{"compound": "lone sodium (Na) atom on free-standing pristine monolayer 1H-WSe2, lattice stretched 2% in both in-plane directions", "method": "RPBE on r2SCAN+rVV10 geometries", "remark": "not checked against measurements", "cross-layer diffusion barrier starting at the landing site [eV]": 5.16}
{"compound": "m-HfO2(010) clad between W(110) electrode layers", "system": "added Si atom (bonded to 4 O at 1.70 to 1.94 Å; 2.8 Å into the monoclinic HfO2(010) from the electrode's outer plane) at Si on Hf's site (2.8 Å into the monoclinic HfO2(010) from the electrode's outer plane) in a stack", "method": "r2SCAN ΔSCF", "remark": "atoms' shifts narrowly missed their lab check; one small model of the interface; includes a wider rearrangement of the stack; atoms move off their sites; the oxide's binding energies are probably too high", "Si 2p core-electron binding energy (CEBE) from the Fermi level, with one-line calibration to experiment [eV]": 102.05}
{"compound": "gaseous BMe2(NC4H8)", "system": "name: dimethyl(pyrrolidino)borane", "method": "ωB97M-V without VV10//ωB97X-D3(BJ)", "remark": "not checked against measurements", "mean static electronic polarizability volume α′ [Å^3]": 14.1}
{"compound": "lead adatom on platinum (111)", "method": "RPBE", "remark": "the same calculation in r2SCAN+rVV10 missed its lab check on metal adatoms", "adatom adsorption energy E_ads (gas-phase atom as zero, negative if bound) [eV]": -4.196}